Compound  Space group  Method  Remark  Result
orthorhombic Ga$_{5}$Sb$_{3}$Se$_{3}$  Pmm2  PET-MAD-S 1.6 (machine-learned potential)  without LO-TO splitting  highest Γ-point phonon frequency 274 cm-1
orthorhombic AlGa$_{4}$Sb$_{2}$As$_{3}$  Imm2  DFT (PBEsol)  -  transverse sound velocity v$_{t}$ of the polycrystalline aggregate 2.659 km s⁻¹; elastic-constant Debye temperature T$_{D}$ 300.4 K